Within r2SCAN, NaSrFe4As4 in Cmmm is found to have a mean Bader basin volume V_Bader of Na of 10.2 Å3, a mean Bader basin volume V_Bader of Sr of 19.5 Å3, a mean Bader basin volume V_Bader of Fe of 13.0 Å3 and a mean Bader basin volume V_Bader of As of 28.6 Å3.
HfZr2Se6 in #164 was studied in r2SCAN+rVV10, where its mean Bader basin volume V_Bader of Hf equals 13.1 Å3, its mean Bader basin volume V_Bader of Zr equals 13.2 Å3 and its mean Bader basin volume V_Bader of Se equals 31.6 Å3.